Computed values

1. Rh at the Σ17 (530)/[001] STGB of body-centered cubic Mo, solute on the Mo site 1.9 Å away from the interface plane, boundary area of 0.87 nm² per solute atom: DFT-r2SCAN (remark: this method missed its lab check) solute segregation energy, referenced to a substitutional site in bulk Mo (negative values favour segregation) -0.75 eV